At the r²SCAN level, Ag5CuSn2 in Pm (+2.4% equibiaxial strain in (001), other strain components zero) shows a density of states within about 0.2 eV of the Fermi level of 0.281 states/eV per atom, an energy relative to the unstrained cell of 12.17 meV/atom and a mean in-plane stress, positive in tension of 4.193 GPa.
According to WC, carborundum in P-6m2 has a density of states within about 0.2 eV of the Fermi level of 0.284 states/eV per atom, a mean Fermi velocity of 10.96 10⁵ m/s and an energy relative to the Pm structure of 427.4 meV/atom.
At the r²SCAN level, TaNb2Ru3 in P4/mmm shows a density of states within about 0.2 eV of the Fermi level of 0.978 states/eV per atom.
According to rev-vdW-DF2, Bi2RuFeO6 in Pmm2 (remark: doubtful) has a density of states within about 0.2 eV of the Fermi level of 0.378 states/eV per atom, a spin polarisation near the Fermi level of -61.28 % and a largest spin moment on one atom of 3.515 μB.
According to PBE, IrCo3 in Pm-3m (at the lattice parameters of TaCo3) has a density of states within about 0.2 eV of the Fermi level of 1.402 states/eV per atom, a spin polarisation near the Fermi level of -33.86 % and a largest spin moment on one atom of 1.542 μB.
At the SCAN level, Co2PtIrSi4 in Pm shows a density of states within about 0.2 eV of the Fermi level of 0.219 states/eV per atom.
At the r²SCAN level, AgTlSe2 in I-4m2 shows a density of states within about 0.2 eV of the Fermi level of 0.621 states/eV per atom and a mean Fermi velocity of 5.117 10⁵ m/s.
According to PBEsol, PbCuPF in P4/mmm (at the lattice parameters of SnCuPF) has a density of states within about 0.2 eV of the Fermi level of 0.163 states/eV per atom and a mean Fermi velocity of 11.73 10⁵ m/s.
According to PBEsol, Cd3MnAs2I2 in P3m1 (uniaxial strain ε = -1% along [1-100]) (remark: doubtful) has a density of states within about 0.2 eV of the Fermi level of 0.137 states/eV per atom and a spin polarisation near the Fermi level of -46.69 %.
According to MS2, ordered PtGe0.5Si0.5 in P21/m (+3% equibiaxial strain in (010), other strain components zero) has a density of states within about 0.2 eV of the Fermi level of 0.275 states/eV per atom.
According to r²SCAN, TiTa2Nb2N5 in R3m (at 12 GPa) has a density of states within about 0.2 eV of the Fermi level of 0.422 states/eV per atom.
At the PBE+SOC level, L10 AuCu (under biaxial strain of +1% in the (001) plane) shows a density of states within about 0.2 eV of the Fermi level of 0.309 states/eV per atom.
At the MS2 level, L10 PtZn (under biaxial strain of -1.2% in the (001) plane) shows a density of states within about 0.2 eV of the Fermi level of 0.237 states/eV per atom and a mean Fermi velocity of 11.16 10⁵ m/s.
According to r²SCAN, ordered Sn0.5Ge0.5 in P63/mmc has a density of states within about 0.2 eV of the Fermi level of 0.460 states/eV per atom and a mean Fermi velocity of 10.45 10⁵ m/s.
According to r²SCAN, Cu in Fm-3m has a density of states within about 0.2 eV of the Fermi level of 0.282 states/eV per atom and a mean Fermi velocity of 11.55 10⁵ m/s.
According to LDA, PtAgCuAl in Pmmm (pressurized to 9 GPa) has a density of states within about 0.2 eV of the Fermi level of 0.366 states/eV per atom.